Computed values

crystal; space group; case; functional; result; measured
Hf5Ta3N12; I213; -; r²SCAN; formation energy from the elements -1.6 eV per atom; -
mercury scandium hafnium sulfide (HgSc2HfS6); I4_1/amd; -; r²SCAN; volume 23 Å³ per atom; -
terbium nickel boride (TbNi4B); P6/mmm; -; r²SCAN; volume 12 Å³ per atom; -
Y3As5O12; R3; -; HSE; magnetic moment per atom 0.0 μ_B/atom; -
nickel indium gallium nitride (Ni7In2GaN2); Amm2; (011) slab, without spin polarization; r²SCAN; surface energy σ 1.2 J m-2; -
Pb2SiO5; C2/c; -; G0W0@r2SCAN (with r2SCAN's spin-orbit coupling added); "smallest direct bandgap in single-shot GW (G₀W₀) with spin–orbit effects 3.41 eV; calculated offset of the smallest direct gap above the band gap in G0W0 with SOC 0.02 eV"; -
cesium yttrium tin selenide (CsY4SnSe4); R-3m; -; r²SCAN; magnetic moment per atom 0.0 μ_B/atom; -
MoB; I41/amd; -; r²SCAN; "shear modulus G 218 GPa; Young's modulus (Y) 534 GPa"; Young's modulus = 345 GPa (α, 298 K)